{"formula": "amorphous InGaZnO4", "case": "O atom (bonded to 2 In, 1 Ga and 1 Zn; to 1 In, 1 Ga and 1 Zn without the defect; 2.54 Å from the defect) at interstitial H (charge -1; as H on metal; nearest metals Zn at 1.6 Å, Zn at 1.7 Å, In at 3.2 Å, In at 3.2 Å and Ga at 3.3 Å)", "xc": "r2SCAN", "remark": "such values missed their lab check; a learned potential made the glass; usually not the lowest form at this charge", "nuclear quadrupole coupling constant C_Q of ¹⁷O [MHz]": -2.28, "electric field gradient asymmetry parameter": 0.63}